DFT results

With vdW-DF-C09, we obtain for CoNi2Si6 [Immm] (remark: doubtful: it includes the strain energy of another functional's geometry) a formation energy per atom of -0.44 eV atom⁻¹.
With PET-OMAD-S (machine-learned potential), we obtain for PbS2Zn [Cm] a formation energy per atom of -0.48 eV atom⁻¹.
Calculations on Au3LuPtZr [Cm] with SevenNet-l3i5 (machine-learned potential) yield a formation energy per atom of -0.86 eV atom⁻¹.
Calculations on Al3As2P [P3m1] with r2SCAN+D3(BJ) (remark: doubtful: it includes the strain energy of another functional's geometry) yield a formation energy per atom of -0.63 eV atom⁻¹.